According to DFT-r2SCAN, the 12 In atoms in In-Ga-O in the amorphous phase (In:Ga at. ratio 1:5) (quenched structure 2, no defects) (remark: not checked against measurements; a learned potential made the glass) has a σ of the initial-state In 1s CLS over atoms of 0.22 eV, a min. In 1s ΔE_B (initial state, vs. mean) of -0.42 eV and a highest initial-state In 1s binding energy minus the mean for the same atoms of 0.40 eV.
At the r²SCAN-D4//ωB97X-D3(BJ) level, the gas-phase reaction Ru(EtCp)(dmpd) + SiH(NH2)3 → RuH(dmpd) + Si(NH2)3(cyclo[C(CH2CH3)CHCHCHCH]) (second reactant: a molecular model of a hydride on nitride; surface modeled: silicon nitride; dmpd: 2,4-dimethylpentadienyl) (remark: not checked against measurements) shows a ΔH_rxn at 298 K of 283.9 kJ/mol.